Simulation summary

Calculations on a neutral hafnium vacancy (VHf) in anatase HfO2 (30-atom cell, Hf-rich) with PBEsol yield an E_f of 18.43 eV.